First-principles data

| Crystal | Symmetry | System | Method | Remark | Average electron effective mass [m0] |
|---|---|---|---|---|---|
| ordered Ge₀.₇₅Si₀.₂₅C | P6̄m2 | -2% uniaxial deformation along [112̄0] | r2SCAN+rVV10 | - | 0.38 |
| C₆H₆O₄ | P2₁ | under 2 GPa | r2SCAN+D3(BJ) | - | 1.97 |
| Y₂S₂Se | Immm | in the Bi₂S₂Se lattice | r²SCAN | - | 0.50 |
| MgHCl | P63/mmc | +2.25% biaxial strain in the (11-20) plane | GGA-PBEsol | - | 0.40 |
| Al₆Si₅ | R3̄c | under 20 GPa | SCAN | - | 0.21 |
| CuK₅Sb₂ | R3̄m | - | r²SCAN | - | 0.22 |
| GeS2 | I-42d | +2% biaxial strain in the (100) plane, other dimensions held | LDA | - | 0.78 |
| C22H14N2O2S | C2/c | +1.6% biaxial strain in the (100) plane, other dimensions held | rVV10 | doubtful | 4.24 |
| C₁₆H₂₂N₂O₄S | P1 | under 2 GPa | HISS | - | 0.93 |
| C₁₆H₁₀ZnN₄O₂ | P1̄ | - | rVV10 | doubtful | 5.03 |
| Rh4Sb4SeS3 | R3 | - | SCAN+rVV10 | - | 1.92 |
| aluminum monosulfide (AlS) | Pnnm | - | TASK | - | 0.95 |
| ordered PbS₀.₂Te₀.₈ | R3̄m | - | HSE06 | doubtful | 0.15 |
| ordered Zr₀.₅Ti₀.₅S₂ | I4̄ | - | GLLB-SC | - | 1.18 |
| Ga7AlTe3Se5 | P3m1 | +0.75% biaxial strain in the (0001) plane | r2SCAN+D3(BJ) | - | 0.15 |
| MnMgSe₂ | P4̄m2 | (001) in-plane biaxial strain of +2%, no out-of-plane cell relaxation | GGA-PBEsol | doubtful | 2.25 |
| lithium metaarsenite (LiAsO₂) | P4/nmm | - | LDA | - | 0.23 |
| Sr₂GeS₃ | C2/c | - | GLLB-SC | - | 0.74 |
| C₄H₉NO₃ | P2₁2₁2₁ | - | rVV10 | doubtful | 7.51 |
| rhombohedral boron nitride | - | - | r2SCAN+rVV10 | - | 0.49 |
| IrAlF6 | R-3 | - | mBEEF | - | 3.08 |
| Ag₂BaSiSe₂Te₂ | Fmm2 | - | r²SCAN | - | 0.18 |
| Ga₂In₄Se₅S | P3m1 | under 2 GPa | MS-B86bl | - | 0.12 |
| Hf₃Pb₂CaO₉ | Cmmm | - | GGA-PBEsol | - | 0.56 |